OH-terminated α-cristobalite SiO2(101) with 4.9 single Si-OH groups per nm², band of the rock of CH3 bonded to N (mixed with the antisymmetric N-C stretch of CH3 bonded to N; the 3rd highest in wavenumber of 3 such; 6 modes per cell) at the reacting site after the step Mg-O-H* + Hf(NMe2)4 → Mg-O-Hf(NMe2)3* + HNMe2 (earlier: MgCp2 binds at O-H and loses Cp as CpH, then H2O replaces the grafted group's Cp with OH, releasing CpH), cell covering 1.6 square nanometres by r2SCAN+rVV10 (remark: not checked against measurements; the product may have lower forms) => out-of-plane IR intensity per cell 7.4 km/mol
In-Zn-O in the amorphous phase (In:Zn at. ratio 1:1), 16 non-hydroxyl O atoms (those within 4 Å of the defect) at an O vacancy holding two H (charge +2; as one H on metal and a hydroxyl; the missing O was bonded to 3 In; nearest metals In at 1.9 Å, In at 2.3 Å, In at 2.7 Å, Zn at 3.3 Å and Zn at 3.4 Å) by r²SCAN (remark: not checked against measurements; a learned potential made the glass; includes a lasting rearrangement of the glass; without the cell's charged background, about 0.2 eV higher per unit of positive charge) => mean O 1s ΔBE (initial state, same atoms, defective minus defect-free) 0.04 eV
rutile SnO2 in P42/mnm, Ni on Sn's site, net spin 3 μB at charge -1 and 2 μB at charge -2 by HSE06 (remark: the spin is unsure; such barriers missed their lab check, and real ones can be far lower) => classical barrier for electron capture at charge state -1 (configuration-coordinate diagram) 0.01 eV, nonradiative electron capture barrier in the Marcus approximation, charge state -1 before capture 0.01 eV, classical barrier to hole trapping by the defect in charge state -2, from configuration-coordinate curves 0.57 eV, Marcus barrier for hole capture in charge state -2 0.55 eV
amorphous In-Ga-Zn oxide (In:Ga:Zn = 1:1:4), O atom (bonded to 2 In and 2 Zn; 3.00 Å from the defect) at interstitial H (charge -1; as H on metal; nearest metals Zn at 1.7 Å, In at 2.0 Å, Zn at 2.8 Å, In at 3.3 Å and Zn at 3.4 Å) by r²SCAN (remark: such values missed their lab check; a learned potential made the glass; usually not the lowest form at this charge) => ¹⁷O quadrupolar coupling constant C_Q 3.26 MHz, quadrupolar asymmetry 0.56
Ge in Fd-3m, P on Ge's site at the 90° Shockley partial, Burgers vector 1/6⟨112⟩, line along ⟨110⟩, glide plane (111), core structure: glide set, with the single-period reconstruction, one defect per 16.1 Å of line by r²SCAN (remark: this method missed its lab check in Si) => Eb to the dislocation (Eb > 0 attractive), EF at midgap, q_core = -1, q_bulk = +1 0.48 eV, defect–dislocation binding energy for q = +1, positive for attraction 0.39 eV
cubic diamond (carbon), lithium at a substitutional site, charge -1, spin 1, about Cs symmetry, nucleus: C with 4 C at 1.53 to 1.55 Å, 2.38 Å from the atom with the most spin, mean of 4 alike by HSE06 => smallest-magnitude principal component of the carbon-13 HFC tensor 11.7 MHz, middle principal component of the carbon-13 HFC tensor (ordered by magnitude) 11.8 MHz, largest-magnitude principal component of the carbon-13 HFC tensor 18.9 MHz, core spin-polarisation contribution to the ¹³C Fermi contact term -2.26 MHz
reaction Ir(EtCp)(chd)(g) → Ir(s) + cyclo[C(CHCH3)CHCHCHCH](g) + C6H6(g) + 3/2 H2(g), chd: 1,3-cyclohexadiene by optB88-vdW//rev-vdW-DF2 (remark: this method missed its lab check, putting depositions too far uphill) => reaction energy without zero-point or thermal corrections 0.30 eV, ΔG_rxn (200 °C, each gas at 1 bar) -1.86 eV, ΔG_rxn (300 °C, each gas at 1 bar) -2.23 eV, ΔG_rxn (400 °C, each gas at 1 bar) -2.60 eV
AlGa3P4 in P-43m, cubic, substitutional gold impurity at the gallium site, alloy with an ordered atomic arrangement by HSE06 (remark: spin-orbit coupling matters here, and is left out; less sure for a partly filled d or f shell; a charge may not be stable) => ε(+/0) − Ev 0.08 eV, donor ionization energy (+/0) 2.21 eV
organosilicate glass (SiCOH) with 25% of its bridges as Si-CH2-Si (Si32C16O48H32 model), reaction Si-C + H2S → Si-SH + H-C of one molecule with one Si-C bond, one typical bond, r = 1.84 Å, θ(Si–C–X) = 110°/110°/110°, nearest neighbors of attacked Si: 3 O and 1 C, of leaving C: 2 H and 2 Si by PBE0-D3(BJ) on r2SCAN+rVV10 geometries (remark: not checked against measurements; the glass is a bond-switching model) => ΔE(free molecule + empty glass → pre-reaction complex) -0.52 eV
zirconium diboride in P6/mmm, hexagonal, vanadium diffusion by exchange with a vacancy, substitutional on the Zr site, paired with V_Zr by optB86b-vdW on r2SCAN geometries (remark: not checked against measurements; may not be converged with the cell's size) => solute–vacancy binding energy (positive = attractive) 0.39 eV
inward C diffusion at Mo(111), 1.9 C atoms/nm², from the lowest-energy site within 2.15 Å below the surface to the lowest-energy site at a depth of 2.15–4.3 Å by r2SCAN+rVV10 on rescaled rev-vdW-DF2 geometries (remark: the same calculation in rev-vdW-DF2 missed its lab check) => overall energy barrier without zero-point correction 1.77 eV
reaction Ru(dmpd)2* → Ru(CH3C(CH)CHC(CH2)CH3)(dmpd)* + H* on Ru(0001) precovered with 5.0 H per nm², 1.59 nm² cell, dmpd: 2,4-dimethylpentadienyl by harmonic transition-state theory on RPBE//rev-vdW-DF2 (remark: the search may have missed a lower arrangement of the layer; may be too fast, as any rise to the separated fragments isn't counted; the reactant is unbound in this method, so this means little) => log10 k_fwd (s⁻¹) at 200 °C 10.5, log10 k_fwd (s⁻¹) at 300 °C 11.0, log10 k_fwd (s⁻¹) at 400 °C 11.3
Bi on W's site in amorphous WSi2, mean over sites by r²SCAN (remark: not checked against measurements; a learned potential made the glass) => E_sub with μ_Bi and μ_W set to the bulk elements 3.97 eV
amorphous Ta2O5 with 4.7 OH per nm², reaction O-AlEt2* + H2O → O-AlEt(OH)* + C2H6 (co-reactant's ligand exchange; following O-H* + AlEt3 → O-AlEt2* + C2H6; the grafted Al is bonded to one O and one OH of the surface), 1.27 nm² cell by transition-state theory on rev-vdW-DF2//r2SCAN+rVV10 (remark: r2SCAN+rVV10 missed its lab check on barriers; a lower path may exist; one patch of a glass that a learned potential made) => log10(k/s⁻¹) from the adsorbed state at 300 °C 5.6, log10(k/s⁻¹) from the adsorbed state at 400 °C 6.7
ZB gallium arsenide, boron–vacancy defect pair (B(Ga)–V(As)), charge 0, spin 1/2, about Cs symmetry, nucleus: As with 4 Ga at 2.45 to 2.46 Å, 5.87 Å from the atom with the most spin by DD-PBE0 on HSE06 geometries (remark: this charge is never the stable one; the isotropic part lacks core polarization) => Fermi contact hyperfine constant of ⁷⁵As 79.5 MHz, axial component T of the As-75 hyperfine tensor (A∥ = a_iso + 2T) 6.37 MHz
low-density amorphous InGaZnO4 (mass density 5.24 g/cm³) containing an H_i defect, 168-atom supercell, sample 7 by DD-PBE0 + transition-state theory with r2SCAN prefactors (remark: a learned potential made the glass; the activation energy is too high, to judge by measurements) => log10 of the diffusion pre-exponential factor D0 in cm²/s, charge state +1, 100 to 400 °C -0.9
monoclinic hafnium oxide in P21/c, monoclinic, niobium–silicon defect pair (Nb(Hf)–Si(Hf)), charge -1, spin 1, about C1 symmetry, nucleus: Si with 5 O at 1.69 to 1.86 Å, part of the defect, 3.26 Å from the atom with the most spin by HSE06 (remark: the isotropic part lacks core polarization) => isotropic part of the ²⁹Si hyperfine tensor -44.2 MHz, anisotropic ²⁹Si hyperfine constant b (A∥ = a + 2b) -1.11 MHz
4H-SiC in P63mc, Nb on Si's site, 4H polytype, charge -1, spin 1, on the quasi-cubic site of Si, about C3v symmetry, nucleus: Nb with 5 C at 2.08 to 2.78 Å, part of the defect and with the most spin by PBEsol on HSE06 geometries (remark: not checked against measurements) => ⁹³Nb quadrupolar coupling constant (CQ) -29.9 MHz
P-doped amorphous SiO2 (PSG) with eight Si atoms for every P atom (simulation cell Si32P4O74), reaction P-O + HBr → P-Br + H-O of one molecule with one P-O bond, transition state for one 1.6 Å P–O bond chosen for a low TS energy, attacked P bonded to 4 O, leaving O bonded to 2 P with a bond angle of 133° by r2SCAN+rVV10 (remark: the glass is a bond-switching model; other bonds change too; the highest of 2 saddles; a higher saddle may lie on the way) => P–O distance (attacked atom to leaving atom) 2.35 Å, distance of the molecule's bromine atom from the attacked phosphorus atom 2.15 Å, interatomic distance between the reacting molecule's Br and the migrating H 3.35 Å, distance between the leaving O and the transferred H 1.57 Å
ZnF2(110) with one added ZnF2 unit, ligand transfer F* + Sn(acac)2 → acac* + SnF(acac), which hands acac to the added Zn atom (originally bonded to 5 F), 1.65 nm² cell by r2SCAN+rVV10 (remark: not checked against measurements) => E(most strongly bound state found) − E(separated reactants) -3.08 eV, reaction energy from the most strongly bound state found to the separated products 1.92 eV
rutile germanium dioxide in P42/mnm, tetragonal, substitutional mercury impurity at the germanium site, total magnetic moment 2 μB for q = 0 and 1 μB for q = -1 by DD-r2SCAN (remark: such values missed their lab check) => emission linewidth at 0 K for electron capture by the 0 charge state 0.62 eV, emission bandwidth at 0 K for hole capture by a center of charge -1 0.58 eV
aqueous OH⁻ attack on the Si-H bond of Si(SiH3)F2-H, a cluster model of silicon, in the presence of N(CH3)4⁺, microsolvated by 3 additional H2O, c(preassociated etchant) = 1 mol/L, associative path by ωB97M-V/SMD//B3LYP-D4 (remark: this method missed its lab check; no saddle was found, so a constrained structure stands in for it) => electronic energy of the first transition structure (Si–O formation accompanied by H transfer) measured from the reactants at infinite separation -24.8 kJ/mol, ΔE_elec of the Si–H bond-breaking transition state TS2 vs. separated reactants -51.0 kJ/mol
aqueous cleavage of the Sn-O bond of Sn(CH3)2(OH)-OSn(OH)2CH3 (a cluster model of a tin-oxo resist) by F⁻, 3 added explicit waters, c(etchant) = 1 mol/L, via initial addition of the new group to the metal by PBE0-D3(BJ)/SMD//B3LYP-D4 (remark: this method missed its lab check; no saddle was found, so a constrained structure stands in for it; includes the metal's uptake of water; the metal may hold too few waters; forms with a further bridge, which can be much lower, were left out) => ΔG of TS2 vs. separated reactants (Sn–O cleavage, 25 °C) 31.2 kJ/mol
tungsten carbide in P-6m2, hexagonal, WC structure, uniaxial tensile stress along [2-1-10] superimposed on a constant 4 GPa hydrostatic pressure, stress and strain measured from the pressurized state by r²SCAN => relative change in volume ΔV/V0 under 30% tensile strain 9.9 %
Ga2O3 in the amorphous phase, O atom (bonded to 3 Ga at 1.86 to 2.02 Å), pristine structure from quench run 8 by LAK on r2SCAN geometries (remark: such values missed their lab check; a learned potential made the glass) => ¹⁷O quadrupolar coupling constant C_Q 4.61 MHz
hexagonal AlN (P63mc) with Si substituting for 2.78% of the Al atoms (1.3×10²¹ cm⁻³), periodic array of neutral dopants, undoped r2SCAN lattice, site symmetry m, no SOC by TASK on r2SCAN geometries (remark: not checked against measurements; another form is close in energy, and other methods may prefer it) => energy shift of the top of the valence band on doping, with the cores of the host atoms lined up -0.024 eV, spectral weight retained by the valence band edge 98 %, atom-projected weight of Si at the valence band edge EV 0.2 %, minority-spin VBM minus majority-spin VBM 0.010 eV, CBM energy of the doped crystal relative to the pristine CBM, after alignment at the host cores -0.036 eV, Bloch spectral weight of the CB edge 81 %
In-Zn-O in the amorphous phase (In:Zn at. ratio 5:1), O atom (bonded to 4 In; 3.81 Å from the defect) at an O vacancy (charge +2; the missing O was bonded to 2 In and 1 Zn; nearest metals Zn at 2.3 Å, In at 2.5 Å, In at 2.9 Å, Zn at 3.2 Å and In at 3.2 Å) by r²SCAN (remark: such values missed their lab check; a learned potential made the glass) => ¹⁷O quadrupolar coupling constant C_Q 4.24 MHz, quadrupolar asymmetry 0.46
substitutional Na on the Ru site in amorphous Ru50Ti50, averaged over sites by r²SCAN (remark: not checked against measurements; a learned potential made the glass; some hops end in hardly any well; only 1 site gave a value; sites were chosen for an easy hop of the host's atom) => energy barrier for hopping into an adjacent Ru vacancy 0.10 eV
gallium substituting for hafnium near the interface of amorphous HfO2 on amorphous In3GaZn2O8, a-HfO2 side, 0.7 Å from interface 2, site with 8 O nearest neighbors by TASK (remark: one site in one model; shallow levels aren't counted) => lowest-formation-energy charge state with the Fermi level at the valence band edge of amorphous In3GaZn2O8 0.00 e, q(EF = E_CBM), a-In3GaZn2O8 -1 e
H-terminated Si(100)-(2×1) (one H per dimer atom), band of the skeletal bend at C bonded to two C and O (mixed with the rock of CH3 bonded to C; the 3rd highest in wavenumber of 4 such; 2 modes per cell) at the reacting site after the step Si-H* + Ir(acac)3 → Si-Ir(acac)2* + Hacac, cell covering 1.2 square nanometres by rev-vdW-DF2 (remark: not checked against measurements; the product may have lower forms) => out-of-plane IR intensity per cell 0.4 km/mol
TiN/o-Hf0.5Zr0.5O2/TiN stack in short circuit ((001)-oriented Pca2_1 film, Ti-terminated (111) electrodes), 8 cation planes thick, ordered alloy, rock-salt TiN strained to fit the film, abrupt single-domain model, polarization counted from cubic fluorite, with 1/2 O removed and 1/2 N added for each outermost cation at its top interface, polarized toward the top interface by LDA on r2SCAN+rVV10 geometries (remark: not checked against measurements; the film became distorted at an interface) => out-of-plane internal field E_int in the film (positive if parallel to the polarization) -2.4 MV/cm
surface reaction Si3H8* → SiH3SiH2SiH2* + H* on silicon-terminated tetragonal MoSi2(112) precovered with 2.4 (CH3)3CN/nm², 1.65 nm² of surface per periodic cell by harmonic transition-state theory on r2SCAN+rVV10//rev-vdW-DF2 (remark: the same calculation in rev-vdW-DF2 missed its lab check on clean surfaces' barriers) => log10 k_fwd (s⁻¹) at 200 °C 2.2, log10 k_fwd (s⁻¹) at 300 °C 3.7, log10 k_fwd (s⁻¹) at 400 °C 4.8, log10 of the reverse reaction rate per site in s⁻¹ at unit coverages and 300 °C -3.2, common logarithm of the reaction probability per surface collision from the gas phase at 300 °C, layer blocking not included -9.8